Simulation summary

[BLYP] TiNb11 (space group Immm), external pressure of 8 GPa: N(E) within ~0.4 eV of EF = 1.396 states/eV per atom
[r2SCAN] UPdSb2 (space group P4/nmm), (001)-plane biaxial strain: +3%, cell clamped out of plane: N(E) within ~0.4 eV of EF = 0.690 states/eV per atom, maximum atom-resolved spin moment = 2.394 μ_B
[rMS-RPBEl] ordered Ta0.5Nb0.5ZrTi2As2 (space group Amm2): N(E) within ~0.4 eV of EF = 0.640 states/eV per atom
[PBEsol] Mn7Pd9 (space group I4/mmm) (remark: not the ground state): N(E) within ~0.4 eV of EF = 0.485 states/eV per atom, spin polarisation near the Fermi level = -19.82 %, maximum atom-resolved spin moment = 3.896 μ_B
[HSE03+SOC] BaLuP2O8 (space group P-3m1), (0001) in-plane biaxial strain of +2%: N(E) within ~0.4 eV of EF = 0.685 states/eV per atom, strain energy = 5.462 meV atom⁻¹, half-trace of the in-plane stress tensor (compression negative) = 2.774 GPa
[HSE06] zeta-FeZn13, (001) in-plane biaxial strain of -1.2%: N(E) within ~0.4 eV of EF = 0.208 states/eV per atom
[r2SCAN] germanium disulfide (GeS2) (space group Pa-3): N(E) within ~0.4 eV of EF = 0.314 states/eV per atom
[PBEsol] AuNi8CuSn2 (space group P3m1): N(E) within ~0.4 eV of EF = 1.107 states/eV per atom
[rVV10] Mo3VTe8 (space group Pmm2): N(E) within ~0.4 eV of EF = 0.393 states/eV per atom, spin polarisation near the Fermi level = -12.11 %, VRH shear modulus G = 23.21 GPa, polycrystalline Young's modulus (Hill) = 57.91 GPa, maximum atom-resolved spin moment = 0.695 μ_B, νH = 0.247
[BLYP] molybdenum dioxide (MoO2) (space group Pbcn): N(E) within ~0.4 eV of EF = 0.397 states/eV per atom
[r2SCAN] ordered Mg0.5Zn0.5LaIn (space group C2/m): N(E) within ~0.4 eV of EF = 0.826 states/eV per atom
[mBEEF] Y6AsP4Bi (space group C2/m), +0.8% [001] uniaxial strain: N(E) within ~0.4 eV of EF = 0.095 states/eV per atom
[GFN1-xTB (tight binding)] TiMo2TaS8 (space group P-6m2) (remark: doubtful: it relaxed to a cell whose proportions differ from the given one's by over 8%): N(E) within ~0.4 eV of EF = 0.458 states/eV per atom, VRH shear modulus G = 20.05 GPa, polycrystalline Young's modulus (Hill) = 53.68 GPa, stiffness matrix element C11 = 143.8 GPa, stiffness matrix element C12 = 48.75 GPa, stiffness matrix element C13 = 14.17 GPa
[r²SCAN-L] ordered Sr0.5Ca0.5Pt3Al2 (space group P6/mmm) (remark: doubtful): N(E) within ~0.4 eV of EF = 0.271 states/eV per atom
[r²SCAN+SOC] Li3MgPt4Zn4 (space group Cm): N(E) within ~0.4 eV of EF = 0.237 states/eV per atom
[WC] Ta3WTi2C6 (space group P-3m1): N(E) within ~0.4 eV of EF = 0.332 states/eV per atom
[HSE06] LaPdPtGe2 (space group F222), ordered variant in F222: N(E) within ~0.4 eV of EF = 0.456 states/eV per atom
[r2SCAN] ordered Hf0.5Ti0.5CoB3 (space group C2/m), external pressure of 10 GPa: N(E) within ~0.4 eV of EF = 0.218 states/eV per atom
[PBEsol] TaNbNi2Si2 (space group Pmn21), at 12 GPa: N(E) within ~0.4 eV of EF = 0.559 states/eV per atom
[LDA] Mn3NP (space group Cmcm), spins ferromagnetic: N(E) within ~0.4 eV of EF = 0.865 states/eV per atom, spin polarisation near the Fermi level = -27.91 %, maximum atom-resolved spin moment = 2.122 μ_B
[WC] MgSnS2 (space group Pmmm): N(E) within ~0.4 eV of EF = 0.069 states/eV per atom
[PBEsol] W5MoN6 (space group P3m1), -2% biaxial strain in the (0001) plane: N(E) within ~0.4 eV of EF = 0.636 states/eV per atom, strain energy = 13.96 meV atom⁻¹, half-trace of the in-plane stress tensor (compression negative) = -10.07 GPa
[rVV10] CoPtSe4 (space group C2/m): N(E) within ~0.4 eV of EF = 0.494 states/eV per atom, total energy with respect to the P2/m-ordered phase = -0.447 meV atom⁻¹
[AM05] V11Ir (space group Immm): N(E) within ~0.4 eV of EF = 1.250 states/eV per atom
[r2SCAN] Ir4Rh2NiAl7 (space group C2/m): N(E) within ~0.4 eV of EF = 0.340 states/eV per atom
[LDA] As2Ir2O7 (space group Fd-3m): N(E) within ~0.4 eV of EF = 0.308 states/eV per atom
[r²SCAN+rVV10+SOC] ordered Ta4CoAl0.5Ga0.5 (space group P422), (001) in-plane biaxial strain of -3%: N(E) within ~0.4 eV of EF = 0.718 states/eV per atom
[r2SCAN] PdAg3Au3In5 (space group P3m1): N(E) within ~0.4 eV of EF = 0.384 states/eV per atom
[revTPSS] TaWSi4 (space group P4/nmm): N(E) within ~0.4 eV of EF = 0.211 states/eV per atom
[r2SCAN] CaLa5S8 (space group I-4): N(E) within ~0.4 eV of EF = 0.544 states/eV per atom, VRH shear modulus G = 34.51 GPa, polycrystalline Young's modulus (Hill) = 89.29 GPa, stiffness matrix element C11 = 129.7 GPa, stiffness matrix element C12 = 37.33 GPa, stiffness matrix element C13 = 47.14 GPa
[HISS] Ru6Al4CuNi (space group P3m1), at the lattice parameters of Ru6Co4CuNi: N(E) within ~0.4 eV of EF = 0.425 states/eV per atom
[WC] Mo2WPt6Cu3 (space group Cmmm): N(E) within ~0.4 eV of EF = 0.557 states/eV per atom